DFT results

Calculations on *CH3CH2I → *CH3CHI + *H on PF3*-precovered Rh(111), 3.0 PF3* nm⁻² (cell cross-section 1.01 nm^2) with harmonic transition-state theory on optB88-vdW//rev-vdW-DF2 (remark: the same calculation in rev-vdW-DF2 missed its lab check on clean surfaces' barriers; the barrier may be too high, as the path starts above the reactants' lowest state; only an estimate, as no saddle converged; may be too fast, as any rise to the separated fragments isn't counted; a reactant or product has no intact minimum; further bonds break past the saddle) yield a log10 of the forward rate constant in s⁻¹ (200 °C) of 4.0, a log10 of the forward rate constant in s⁻¹ (300 °C) of 5.5 and a log10 of the forward rate constant in s⁻¹ (400 °C) of 6.6. Calculations on the reaction Ni(Cp)* → Ni* + (Cp)* on Ni/Si-terminated NiSi(111) precovered with 10.4 O per nm² (cell cross-section 1.16 nm^2) with harmonic transition-state theory on r²SCAN+rVV10//rev-vdW-DF2 (remark: the same calculation in rev-vdW-DF2 missed its lab check on clean surfaces' barriers; the surface itself rearranges; the layer rearranges into a lower form than its reference; an adsorbed state may be short-lived; the layer has a lower arrangement that the search missed; the saddle has no imaginary mode on a rigid slab; counts from the reactant's rearranged layer; the top may be too high, as its layer is in a higher form than the reactant's; the search may have missed a lower arrangement of the layer; may include a further rebuilding of the surface) yield a log10 of the forward rate constant in s⁻¹ (200 °C) of 6.5, a log10 of the forward rate constant in s⁻¹ (300 °C) of 7.6 and a log10 of the forward rate constant in s⁻¹ (400 °C) of 8.3. With harmonic transition-state theory on RPBE//rev-vdW-DF2, we obtain for the reaction CH3OH* → CH2OH* + H* on Ru(0001) precovered with 0.6 cymene per nm² (1.59 nm² cell, cymene: p-cymene) a log10 of the forward rate constant in s⁻¹ (200 °C) of 4.4, a log10 of the forward rate constant in s⁻¹ (300 °C) of 5.8, a log10 of the forward rate constant in s⁻¹ (400 °C) of 6.7 and a log10 of the backward rate constant in s⁻¹ (300 °C, per site at unit coverages) of 6.3. Calculations on the reaction chd* → cyclo[CH2CHCHCHCHCH]* + H* on Mo(110) precovered with 10.7 F per nm² (1.12 nm² cell, chd: 1,3-cyclohexadiene) with harmonic transition-state theory on r²SCAN+rVV10//rev-vdW-DF2 (remark: the same calculation in rev-vdW-DF2 missed its lab check on clean surfaces' barriers; the layer rearranges into a higher form than its reference, and a lower one may exist; the layer has a lower arrangement that the search missed; may be too fast, as any rise to the separated fragments isn't counted) yield a log10 of the forward rate constant in s⁻¹ (200 °C) of 11.7, a log10 of the forward rate constant in s⁻¹ (300 °C) of 12.0 and a log10 of the forward rate constant in s⁻¹ (400 °C) of 12.2. Calculations on the reaction Ir(C2H4)2(Cp)* → Ir(C2H4)(Cp)* + C2H4* on Ir(111) precovered with 7.4 O per nm² (cell cross-section 1.61 nm^2) with harmonic transition-state theory on RPBE//rev-vdW-DF2 (remark: the barrier may be far too high, as the path may not begin at the reactant's lowest pose; DFT didn't follow the whole path; may be too fast, as any rise to the separated fragments isn't counted; the reactant is unbound in this method, so this means little) yield a log10 of the forward rate constant in s⁻¹ (200 °C) of -2.7, a log10 of the forward rate constant in s⁻¹ (300 °C) of 0.2 and a log10 of the forward rate constant in s⁻¹ (400 °C) of 2.2. Calculations on the dissociation of Al(Me-amd)Cl2* to Al(Me-amd)Cl* and Cl* on Al/Ru-terminated RuAl(110) (Me-amd: N,N'-dimethylacetamidinate) with harmonic transition-state theory on r²SCAN+rVV10//rev-vdW-DF2 (remark: the same calculation in rev-vdW-DF2 missed its lab check on barriers; the slab's lower magnetic state isn't used) yield a log10 of the forward rate constant in s⁻¹ (200 °C) of 10.5, a log10 of the forward rate constant in s⁻¹ (300 °C) of 10.8, a log10 of the forward rate constant in s⁻¹ (400 °C) of 11.0, a log10 of the backward rate constant in s⁻¹ (300 °C, per site at unit coverages) of 9.6 and a log10 of the reaction probability per collision from the gas (300 °C) of 0.0. Calculations on the elementary step Mo(NH3)Br3* → Mo(HBr)(NH2)Br2* on β-Mo2N(001) with Mo/N termination with harmonic transition-state theory on optB88-vdW//rev-vdW-DF2 (remark: the same calculation in rev-vdW-DF2 missed its lab check on barriers; the barrier may be too low, as DFT didn't follow the whole path; the barrier may be far too high, as the path may not begin at the reactant's lowest pose) yield a log10 of the forward rate constant in s⁻¹ (200 °C) of -7.6, a log10 of the forward rate constant in s⁻¹ (300 °C) of -4.0, a log10 of the forward rate constant in s⁻¹ (400 °C) of -1.4 and a log10 of the backward rate constant in s⁻¹ (300 °C) of 6.3. Calculations on the reaction Al(CH3CH(CH2)CH3)(acac)* → Al(CH3CH(CH2)CH3)* + acac* on Al/Cu-terminated η2-CuAl(001) (axes b < c < a) (acac: acetylacetonate) with harmonic transition-state theory on RPBE//rev-vdW-DF2 yield a log10 of the forward rate constant in s⁻¹ (200 °C) of 0.9, a log10 of the forward rate constant in s⁻¹ (300 °C) of 3.4, a log10 of the forward rate constant in s⁻¹ (400 °C) of 5.1 and a log10 of the backward rate constant in s⁻¹ (300 °C, per site at unit coverages) of 5.8. Calculations on the reaction Co(Me-amd)* → Co* + Me-amd* on Co/Si-terminated CoSi2(110) (Me-amd: N,N'-dimethylacetamidinate) with harmonic transition-state theory on rev-vdW-DF2 (remark: this method missed its lab check on barriers) yield a log10 of the forward rate constant in s⁻¹ (200 °C) of 7.7, a log10 of the forward rate constant in s⁻¹ (300 °C) of 8.6, a log10 of the forward rate constant in s⁻¹ (400 °C) of 9.2 and a log10 of the backward rate constant in s⁻¹ (300 °C, per site at unit coverages) of 4.5. With harmonic transition-state theory on optB88-vdW//rev-vdW-DF2, we obtain for the ligand-loss step in which adsorbed Al(N(CH3)2)(EtCp) sheds its EtCp ring, which stays adsorbed, leaving Al(N(CH3)2)*, on the NiAl(110) surface terminated by both Al and Ni (remark: the same calculation in rev-vdW-DF2 missed its lab check on barriers; no saddle was found on the path) a log10 of the forward rate constant in s⁻¹ (200 °C) of 3.4, a log10 of the forward rate constant in s⁻¹ (300 °C) of 5.4, a log10 of the forward rate constant in s⁻¹ (400 °C) of 6.8 and a log10 of the backward rate constant in s⁻¹ (300 °C, per site at unit coverages) of 12.0. With harmonic transition-state theory on RPBE//rev-vdW-DF2, we obtain for the reaction Al(N(CH3)2)(iPr-amd)* → Al(iPr-amd)* + N(CH3)2* on Al-terminated Ni2Al3(10-11) (iPr-amd: N,N'-diisopropylacetamidinate) a log10 of the forward rate constant in s⁻¹ (200 °C) of 4.4, a log10 of the forward rate constant in s⁻¹ (300 °C) of 5.8, a log10 of the forward rate constant in s⁻¹ (400 °C) of 6.8 and a log10 of the backward rate constant in s⁻¹ (300 °C, per site at unit coverages) of 5.3. Calculations on the decomposition of surface-bound SiFI to surface-bound SiF and I on Si-terminated ZrSi2(021) (c < a < b) with harmonic transition-state theory on RPBE//rev-vdW-DF2 yield a log10 of the forward rate constant in s⁻¹ (200 °C) of 8.6, a log10 of the forward rate constant in s⁻¹ (300 °C) of 9.2, a log10 of the forward rate constant in s⁻¹ (400 °C) of 9.7 and a log10 of the backward rate constant in s⁻¹ (300 °C, per site at unit coverages) of 2.1. Calculations on the elementary step MoF5* → MoF4* + F* on Si-terminated MoSi2(112) (tetragonal phase) at an initial F* coverage of 14.5 nm⁻² (cell cross-section 1.24 nm^2) with harmonic transition-state theory on r²SCAN+rVV10//rev-vdW-DF2 (remark: the same calculation in rev-vdW-DF2 missed its lab check on clean surfaces' barriers; the surface itself rearranges; the layer rearranges into a lower form than its reference; an adsorbed state may be short-lived; it may split as it lands; the layer has a lower arrangement that the search missed; counts from the reactant's rearranged layer; the top may be too high, as its layer is in a higher form than the reactant's; may include a further rebuilding of the surface; may be too fast, as any rise to the separated fragments isn't counted) yield a log10 of the forward rate constant in s⁻¹ (200 °C) of 0.2, a log10 of the forward rate constant in s⁻¹ (300 °C) of 2.0 and a log10 of the forward rate constant in s⁻¹ (400 °C) of 3.2. With harmonic transition-state theory on optB88-vdW//rev-vdW-DF2, we obtain for the reaction CH3C(CH2)O* → CH3C(CH)O* + H* on Pt(111) (remark: the same calculation in rev-vdW-DF2 missed its lab check on barriers) a log10 of the forward rate constant in s⁻¹ (200 °C) of 6.9, a log10 of the forward rate constant in s⁻¹ (300 °C) of 8.0, a log10 of the forward rate constant in s⁻¹ (400 °C) of 8.7 and a log10 of the backward rate constant in s⁻¹ (300 °C, per site at unit coverages) of 6.7. With harmonic transition-state theory on optB88-vdW//rev-vdW-DF2, we obtain for the reaction Cu(P(CH3)3)(Cp)* → Cu(Cp)* + P(CH3)3* on Al-terminated θ-CuAl2(001) precovered with 3.3 (Cp) per nm² (1.83 nm² cell) (remark: the same calculation in rev-vdW-DF2 missed its lab check on clean surfaces' barriers; the barrier may be far too high, as the path may not begin at the reactant's lowest pose; the layer rearranges into a higher form than its reference, and a lower one may exist; the search may have missed a lower arrangement of the layer; may be too fast, as any rise to the separated fragments isn't counted) a log10 of the forward rate constant in s⁻¹ (200 °C) of -0.6, a log10 of the forward rate constant in s⁻¹ (300 °C) of 1.5, a log10 of the forward rate constant in s⁻¹ (400 °C) of 3.0 and a log10 of the reaction probability per collision from the gas (300 °C, if the layer doesn't block it) of -7.7. Calculations on AlBr2Cl* → AlBr2* + Cl* on the Al-terminated D0₂₃ ZrAl3(110) surface with harmonic transition-state theory on rev-vdW-DF2 (remark: this method missed its lab check on barriers) yield a log10 of the forward rate constant in s⁻¹ (200 °C) of 11.8, a log10 of the forward rate constant in s⁻¹ (300 °C) of 12.0, a log10 of the forward rate constant in s⁻¹ (400 °C) of 12.1, a log10 of the backward rate constant in s⁻¹ (300 °C, per site at unit coverages) of 11.0 and a log10 of the reaction probability per collision from the gas (300 °C) of 0.0.